First-principles data

Q: What does PBE0-D3(BJ) give for the gas-phase reaction Si(OEt)4 + H2O → Si(OH)(OEt)3 + EtOH (remark: not checked against measurements)?
A: The heat of reaction at 298 K (ΔH, negative if exothermic) is 5.4 kJ mol⁻¹ and the reaction entropy ΔSr (298 K, 1 bar) is 42 J/(mol K).

Task: estimate the ωB97M-V//ωB97X-D3(BJ) result for the gas-phase reaction C6H5NH2 + cyclo[OSiH2OSiH2OSiH2OSiH2] → C6H5NHSiH2OSiH2OSiH2OSiH2OH (second reactant: a molecular model of a siloxane ring of four Si; surface modeled: silica) (remark: not checked against measurements).
Answer: heat of reaction ΔH at 298 K 18.8 kJ mol⁻¹, Gibbs free energy of reaction at 100 °C and 1 bar 83.6 kJ mol⁻¹, Gibbs free energy of reaction at 200 °C and 1 bar 101.7 kJ mol⁻¹, Gibbs free energy of reaction at 300 °C and 1 bar 119.7 kJ mol⁻¹ and Gibbs free energy of reaction at 400 °C and 1 bar 137.5 kJ mol⁻¹

Q: What does PW6B95-D3(BJ)//ωB97X-D3(BJ) give for the gas-phase addition RuO4 + NH3 → RuO3(NH2)(OH) (remark: not checked against measurements; a species has a lower, rearranged form)?
A: The heat of reaction ΔH at 298 K is 94.5 kJ mol⁻¹.

Task: estimate the PBE0-D3(BJ)//ωB97X-D3(BJ) result for the vapor-phase conversion of ZnCl2 and Al(C2H5)3 into Zn(C2H5)Cl and Al(C2H5)2Cl by exchange of ligands (remark: not checked against measurements).
Answer: heat of reaction ΔH at 298 K -50.0 kJ mol⁻¹

Q: What does r²SCAN-D4//ωB97X-D3(BJ) give for the reaction of RhCl3 with HCOOH to form Rh(HCOO)Cl2 and HCl in the gas phase (remark: the same calculation in ωB97M-V missed its lab check on transition metals' reaction enthalpies; a ground state's spin is unsure)?
A: The heat of reaction ΔH at 298 K is -45.9 kJ mol⁻¹.

Task: estimate the ωB97M-V//PBE0-D3(BJ) result for the gas-phase reaction SiCl3CH2CHCH2 → SiCl3CHCHCH2 + H (remark: not checked against measurements).
Answer: ΔH_rxn at 298 K 359.1 kJ mol⁻¹

Q: What does ωB97M(2)//PBE0-D3(BJ) give for the gas-phase reaction MoOF4 → MoF4 + O (remark: not checked against measurements)?
A: The ΔH_rxn at 298 K is 595.4 kJ mol⁻¹.

Task: estimate the ωB97M(2)//PBE0-D3(BJ) result for the gas-phase reaction Ta(NtBu)(NMe2)3 + HF → Ta(NtBu)F(NMe2)2 + HNMe2 (remark: not checked against measurements).
Answer: heat of reaction at 298 K (ΔH, negative if exothermic) -84.5 kJ mol⁻¹

Q: What does ωB97M-V//PBE0-D3(BJ) give for the gas-phase reaction Ru(hfac)2(CO)2 + NH3 → Ru(NH2)(hfac)(CO)2 + Hhfac (hfac: hexafluoroacetylacetonato) (remark: not checked against measurements)?
A: The heat of reaction at 298 K (ΔH, negative if exothermic) is 159.4 kJ mol⁻¹, the reaction Gibbs free energy at 298 K and 1 bar is 139 kJ mol⁻¹, the reaction Gibbs free energy at 500 K and 1 bar is 124 kJ mol⁻¹ and the reaction Gibbs free energy at 700 K and 1 bar is 108 kJ mol⁻¹.

Q: What does optB88-vdW//PBE0-D3(BJ) give for the gas-phase reaction SiH2(CH3)2 → SiHCH3 + CH4 (remark: not checked against measurements)?
A: The ΔH_rxn at 298 K is 214.3 kJ mol⁻¹.

Task: estimate the optB88-vdW//PBE0-D3(BJ) result for the gas-phase reaction POF3 → PF2O + F (remark: not checked against measurements).
Answer: ΔH_rxn at 298 K 572.0 kJ mol⁻¹

Q: What does CCSD(T)//PBE0-D3(BJ) give for the gas-phase reaction WO2 → WO + O (remark: not checked against measurements; spin-orbit coupling is treated only roughly; a ground state's spin is unsure)?
A: The ΔH_rxn at 298 K is 659.2 kJ mol⁻¹.